{"compound": "GdAgS2", "space_group": "R3m", "system": "(11-20) surface, 8.8 Å film", "method": "PBE", "largest on-site spin moment [μB]": 6.784}
{"compound": "AgIn", "space_group": "P-6m2", "system": "(11-20) face, slab thickness = 6.3 Å", "method": "vdW-DF-cx", "remark": "doubtful: it includes the strain energy of another functional's geometry", "surface formation energy [J/m²]": 0.84}